Calculated properties

We ran BEEF-vdW on rescaled rev-vdW-DF2 geometries on Pt-substituted hexagonal MoSi2(10-11) (one Mo site, 1.2 Å below the Si-terminated surface) (remark: the same calculation in rev-vdW-DF2 missed its lab check on pure metals) and found that its substitution energy of Pt for Mo relative to bulk Pt and bulk Mo is 0.14 eV and its energy of segregation from the corresponding site 4.6 Å deep to this site (negative if favorable) is -1.20 eV.
When an O atom (bonded to 1 In, 1 Ga and 2 Zn; 3.96 Å from the defect) at an O vacancy with one H 2.3 Å away (charge -1; as H on metal; the missing O was bonded to 3 In and 1 Ga; the metals nearest to the vacant site are In at 1.9 Å, In at 1.9 Å, Ga at 2.1 Å, In at 2.6 Å and Ga at 3.6 Å) in amorphous InGaZnO4 is calculated with r2SCAN (remark: such values missed their lab check; a learned potential made the glass; it may ionize in a larger cell; metals trap two of the electrons, and in HSE06 such forms are almost never as stable as charge +1; the sign means little, as η is near 1), the ¹⁷O quadrupole coupling C_Q (eQV_zz/h) is -2.65 MHz and the electric field gradient asymmetry parameter is 0.91.